Simulation summary

At the r2SCAN level, tetragonal La4ScMg5 (P4/mmm, #123) shows a density of states at the Fermi level of 0.80 per eV per atom.
At the r2SCAN level, hexagonal ZrV6Ge6 (P6/mmm, #191) shows a density of states at the Fermi level of 0.41 per eV per atom.